[r2SCAN+SOC] antimony trifluoride (SbF3) (Imm2, No. 44): spin splitting ΔEVB = 10 meV, spin-splitting energy ΔE (CB) = 130 meV, spin-splitting parameter α of the conduction band = 0.47 eV Å
[r2SCAN+SOC] RbTl2ScBr6 (R-3, No. 148): spin splitting ΔEVB = 0.00 meV, linear-in-k valence-band spin-splitting parameter = 0.00 eV Å, conduction-band spin-orbit splitting ΔSO = 0.097 eV, spin-splitting energy ΔE (CB) = 0.00 meV, spin-splitting parameter α of the conduction band = 0.00 eV Å
[r2SCAN+SOC] ScF3 (R-3c): spin splitting ΔEVB = 0.00 meV, linear-in-k valence-band spin-splitting parameter = 0.00 eV Å, spin-splitting energy ΔE (CB) = 0.00 meV, spin-splitting parameter α of the conduction band = 0.00 eV Å
[r2SCAN+SOC] LiGe3SbTe5 (R3m, No. 160): spin splitting ΔEVB = 140 meV, spin-splitting energy ΔE (CB) = 5 meV, spin-splitting parameter α of the conduction band = 0.32 eV Å
[r2SCAN+SOC] AgPbOBr (P4/nmm, No. 129): spin splitting ΔEVB = 0.00 meV, linear-in-k valence-band spin-splitting parameter = 0.00 eV Å, spin-splitting energy ΔE (CB) = 0.00 meV, spin-splitting parameter α of the conduction band = 0.00 eV Å
[r2SCAN+SOC] C16H28Cl2Pt (P-1, No. 2): spin splitting ΔEVB = 0.00 meV, linear-in-k valence-band spin-splitting parameter = 0.00 eV Å, spin-splitting energy ΔE (CB) = 0.00 meV, spin-splitting parameter α of the conduction band = 0.00 eV Å
[r2SCAN+SOC] spinel-type HgAl2Se4: spin splitting ΔEVB = 0.00 meV, linear-in-k valence-band spin-splitting parameter = 0.00 eV Å, spin-splitting energy ΔE (CB) = 0.00 meV, spin-splitting parameter α of the conduction band = 0.00 eV Å
[r2SCAN+SOC] CsV2AsO8 (P-3, No. 147): spin splitting ΔEVB = 0.00 meV, linear-in-k valence-band spin-splitting parameter = 0.00 eV Å, spin-splitting energy ΔE (CB) = 0.00 meV, spin-splitting parameter α of the conduction band = 0.00 eV Å
[r2SCAN+SOC] SrCu2SiSe4 (I222, No. 23): spin splitting ΔEVB = 0.00 meV, linear-in-k valence-band spin-splitting parameter = 0.08 eV Å, spin-splitting energy ΔE (CB) = 0.00 meV, spin-splitting parameter α of the conduction band = 0.06 eV Å
[r2SCAN+SOC] PbNbVO6 (P3, No. 143): spin splitting ΔEVB = 0.00 meV, spin-splitting energy ΔE (CB) = 55 meV
[r2SCAN+SOC] Cs2RbLaF6 (P21/c, No. 14): spin splitting ΔEVB = 0.00 meV, linear-in-k valence-band spin-splitting parameter = 0.00 eV Å, spin-splitting energy ΔE (CB) = 0.00 meV, spin-splitting parameter α of the conduction band = 0.00 eV Å
[r2SCAN+SOC] Ba3GeS5 (I4/mcm): spin splitting ΔEVB = 0.00 meV, linear-in-k valence-band spin-splitting parameter = 0.00 eV Å, spin-splitting energy ΔE (CB) = 0.00 meV, spin-splitting parameter α of the conduction band = 0.00 eV Å
[r2SCAN+SOC] MgZnHfO4 (Imma, No. 74): spin splitting ΔEVB = 0.00 meV, linear-in-k valence-band spin-splitting parameter = 0.00 eV Å, spin-splitting energy ΔE (CB) = 0.00 meV, spin-splitting parameter α of the conduction band = 0.00 eV Å
[r2SCAN+SOC] LiIrAg2H6 (P-3m1, No. 164): spin splitting ΔEVB = 0.00 meV, linear-in-k valence-band spin-splitting parameter = 0.00 eV Å, spin-splitting energy ΔE (CB) = 0.00 meV, spin-splitting parameter α of the conduction band = 0.00 eV Å
[r2SCAN+SOC] ordered Ta0.5Nb0.5O2 (I41md, No. 109): spin splitting ΔEVB = 17 meV, linear-in-k valence-band spin-splitting parameter = 0.19 eV Å, spin-splitting energy ΔE (CB) = 18 meV
[r2SCAN+SOC] C4H4ON2S (P-1, No. 2): spin splitting ΔEVB = 0.00 meV, linear-in-k valence-band spin-splitting parameter = 0.00 eV Å, spin-splitting energy ΔE (CB) = 0.00 meV, spin-splitting parameter α of the conduction band = 0.00 eV Å